Computed values

Calculations on rhombohedral Nb<sub>2</sub>VB<sub>6</sub> (space group R-3m) with rSCAN yield a density of states within about 0.4 eV of the Fermi energy of 0.407 states/eV per atom.
Calculations on a V<sub>Rh</sub><sup>0</sup> center in tetragonal Ta<sub>2</sub>Nb<sub>5</sub>Rh (space group I4/mmm) (calculated in a cell of 32 atoms) with r²SCAN+SOC yield a density of states within about 0.4 eV of the Fermi energy of 0.895 states/eV per atom.
With HSE06, we obtain for Ti3TaIn2 (space group P4/mmm) a density of states within about 0.4 eV of the Fermi energy of 0.505 states/eV per atom.
Calculations on orthorhombic Fe<sub>2</sub>CoNi (space group Pmmm) with HISS yield a density of states within about 0.4 eV of the Fermi energy of 0.287 states/eV per atom, an electron spin polarization in an energy window around E<sub>F</sub> of -32.35 % and a maximum local spin moment of 3.303 Bohr magnetons.
Calculations on a V<sub>Zr</sub><sup>0</sup> center (next to 6 N) in triclinic Zr<sub>7</sub>C<sub>2</sub>N<sub>5</sub> (space group P-1) (calculated in a cell of 28 atoms) with r2SCAN yield a density of states within about 0.4 eV of the Fermi energy of 0.217 states/eV per atom.
Calculations on monoclinic Hf<sub>5</sub>Ta<sub>2</sub>C<sub>7</sub> (space group C2/m) with HSE06 yield a density of states within about 0.4 eV of the Fermi energy of 0.175 states/eV per atom.
With r2SCAN, we obtain for orthorhombic TiNiCu<sub>4</sub>Al<sub>2</sub> (space group Pmmm) (+1% biaxial strain in the (010) plane, {100} in the parent tetragonal cell) a density of states within about 0.4 eV of the Fermi energy of 0.543 states/eV per atom.
Calculations on hexagonal Hf<sub>4</sub>SeS (space group P-6m2) with r2SCAN yield a density of states within about 0.4 eV of the Fermi energy of 0.442 states/eV per atom.
With vdW-DF2, we obtain for tetragonal Hf<sub>3</sub>Ge<sub>2</sub> (space group P4/mbm) a density of states within about 0.4 eV of the Fermi energy of 0.666 states/eV per atom.
With HSE06, we obtain for a Pt<sub>Rh</sub> center (4-fold site) in tetragonal La<sub>2</sub>Rh<sub>3</sub>CuGa<sub>4</sub> (space group P-4m2) (16.7% Pt substitution) a density of states within about 0.4 eV of the Fermi energy of 0.581 states/eV per atom.
With SCAN+rVV10, we obtain for cubic Ag<sub>12</sub>In<sub>3</sub>Au (space group Im-3m) a density of states within about 0.4 eV of the Fermi energy of 0.267 states/eV per atom.
With LDA, we obtain for orthorhombic Sn<sub>2</sub>CdTeS<sub>2</sub> (space group Cmcm) a density of states within about 0.4 eV of the Fermi energy of 0.146 states/eV per atom.